Crystal; Symmetry; Case; Theory; Remark; Result
Sc12MnCoTe4; P-62m, hexagonal; at 8 GPa; DFT-PBE; -; D(E) averaged from about 0.4 eV below to about 0.4 eV above E_F 0.954 states/eV per atom
Pt3Pd2Ni3Si4; Pm, monoclinic; +0.5% uniaxial strain along [001]; DFT-r2SCAN; -; D(E) averaged from about 0.4 eV below to about 0.4 eV above E_F 0.195 states/eV per atom
orthorhombic TiNiSi; -; +2% biaxial strain in the (001) plane, other dimensions held; DFT-r2SCAN; -; D(E) averaged from about 0.4 eV below to about 0.4 eV above E_F 0.515 states/eV per atom
HfTiVN3; P-3m1; P-3m1 order with 33% unlike pairs; DFT-PBEsol; -; "D(E) averaged from about 0.4 eV below to about 0.4 eV above E_F 0.518 states/eV per atom; total-energy difference E − E(ordered P3m1) 0.987 meV per atom"
AlSb; Cmcm; -; DFT-PBEsol; -; D(E) averaged from about 0.4 eV below to about 0.4 eV above E_F 0.324 states/eV per atom
Al4HfZrC5; R3m; -1% biaxial strain in the (0001) plane; DFT-PBEsol; -; "D(E) averaged from about 0.4 eV below to about 0.4 eV above E_F 0.168 states/eV per atom; strain-induced change in total energy 3.640 meV per atom; average in-plane stress (tensile positive) -4.996 GPa"
Ga5BN4P2; P3m1, trigonal; on the lattice of Ga5BN4As2; DFT-r2SCAN; -; D(E) averaged from about 0.4 eV below to about 0.4 eV above E_F 0.041 states/eV per atom
Ag3CuIn8; C222, orthorhombic; -2.4% uniaxial strain along [100]; PBE+D3(BJ); -; D(E) averaged from about 0.4 eV below to about 0.4 eV above E_F 0.366 states/eV per atom
Y2Zn17; R-3m; -1.2% uniaxial strain along [0001]; DFT (LDA); -; D(E) averaged from about 0.4 eV below to about 0.4 eV above E_F 0.228 states/eV per atom
LiAg2Al; Pm-3m, cubic; -; PBEsol+D3(BJ); doubtful; D(E) averaged from about 0.4 eV below to about 0.4 eV above E_F 0.296 states/eV per atom
MnGa4; Im-3m; -; rVV10; doubtful; D(E) averaged from about 0.4 eV below to about 0.4 eV above E_F 0.370 states/eV per atom
CdNi2O4; Fd-3m, cubic; -; DFT-PBEsol; doubtful: the average over energy may be far from the value at the Fermi level itself, and can even change the other way; "D(E) averaged from about 0.4 eV below to about 0.4 eV above E_F 0.531 states/eV per atom; DOS spin polarization near E_F 72.14 %"
Al3B5Sb8; Pm, monoclinic; -; DFT-r2SCAN; -; D(E) averaged from about 0.4 eV below to about 0.4 eV above E_F 0.218 states/eV per atom
TaW2MoSe8; P3m1, trigonal; -1.2% biaxial strain in the (0001) plane; DFT (LDA); -; D(E) averaged from about 0.4 eV below to about 0.4 eV above E_F 0.206 states/eV per atom
HfNbV2O8; C2/m, monoclinic; -; DFT-PBE; doubtful; "D(E) averaged from about 0.4 eV below to about 0.4 eV above E_F 0.499 states/eV per atom; DOS spin polarization near E_F 98.41 %"
TiW2NbO8; Pmmm, orthorhombic; +3% uniaxial strain along [010], other dimensions held; DFT-r2SCAN; -; "D(E) averaged from about 0.4 eV below to about 0.4 eV above E_F 0.477 states/eV per atom; strain-induced change in total energy 17.22 meV per atom; σ_uniaxial (tensile > 0) 16.34 GPa"